{"compound": "RuLiNaO3", "space_group": "C2/m", "method": "r²SCAN", "magnetic moment per atom [μ_B/atom]": 0.0}
{"compound": "Ag3Ru(NH3)6(CN)6·2H2O", "space_group": "P-1", "method": "r2SCAN+rVV10", "magnetic moment per atom [μ_B/atom]": 0.0}
{"compound": "CuLaCsCl6", "space_group": "C2", "method": "r2SCAN+rVV10", "magnetic moment per atom [μ_B/atom]": 0.0}
{"compound": "In7Pt2Ce", "space_group": "I4/mmm", "method": "r²SCAN", "magnetic moment per atom [μ_B/atom]": 0.0}
{"compound": "Ga2Fe5B2", "space_group": "Cmce", "method": "r²SCAN", "magnetic moment per atom [μ_B/atom]": 0.0}
{"compound": "Cd3AgK4F12", "space_group": "Im-3m", "method": "r²SCAN", "magnetic moment per atom [μ_B/atom]": 0.0}
{"compound": "Cu2NiFe", "space_group": "Pmm2", "method": "r²SCAN", "magnetic moment per atom [μ_B/atom]": 0.0}
{"compound": "Ba5P", "space_group": "P4/mmm", "method": "r²SCAN", "magnetic moment per atom [μ_B/atom]": 0.0}